First-principles data

Crystal  Case  Functional  Calculated smallest direct gap [eV]
CaMgSbI  sheet  GW (G0W0@r2SCAN)  3.600